[DFT-r2SCAN] CaIn2O4 (calcium indate) (space group #62): effective electron mass in the b direction = 0.27 m₀, electron mass parallel to the a-axis = 0.28 m₀, electron effective mass along c = 0.31 m₀
[DFT-r2SCAN] Li5Ca9(BO3)7F2 (space group P1): electron effective mass at 2° from the normal to the bc plane = 0.44 m₀, effective mass of electrons at an angle of 15° to the normal of the ab plane = 0.73 m₀, electron effective mass at 15° from the b axis = 0.74 m₀
[r2SCAN+U] VOF2 (vanadium oxydifluoride) (space group #5): effective electron mass in the b direction = 0.83 m₀, electron effective mass along c = 2.6 m₀
[r2SCAN+U] Cs2MnO8Zr3 (space group #160): me* (∥ ab) = 1.6 m₀, electron effective mass along c = 37 m₀
[r2SCAN+rVV10] PtBr4 (space group P2/c): effective mass mn* for electrons 10° away from [10−1] = 1.4 m₀, effective mass mn* for electrons 11° away from [101] = 3.3 m₀, effective electron mass in the b direction = 4.4 m₀
[r2SCAN+rVV10] Rb2USe2Br2 (space group I4/mmm): me* (∥ ab) = 2.5 m₀
[r2SCAN+rVV10] InGa4Te7 (space group Pmn21): electron mass parallel to the a-axis = 1.6 m₀, effective electron mass in the b direction = 1.8 m₀, electron effective mass along c = 5.4 m₀
[r2SCAN+rVV10] C14H14N4O6 (space group #2): effective mass mn* for electrons 11° away from [110] = 1.4 m₀, effective mass mn* for electrons 13° away from [1−10] = 2.9 m₀, effective mass of electrons at an angle of 11° to the normal of the ab plane = 12 m₀
[DFT-r2SCAN] AuBi2GdO6 (space group #10): effective electron mass in the b direction = 0.63 m₀, effective mass mn* for electrons 26° away from [10−1] = 0.81 m₀, effective mass mn* for electrons 5° away from [101] = 2.9 m₀
[r2SCAN+rVV10] Ag2BaSe4Si (space group #121): me* (∥ ab) = 0.16 m₀, electron effective mass along c = 0.28 m₀
[DFT-r2SCAN] Ba6F26Mg7 (space group #71): electron effective mass along c = 0.51 m₀, effective electron mass in the b direction = 0.53 m₀, electron mass parallel to the a-axis = 0.55 m₀
[DFT-r2SCAN] BCl2CsO3Zn2 (space group #155): me* (∥ ab) = 0.48 m₀, electron effective mass along c = 0.54 m₀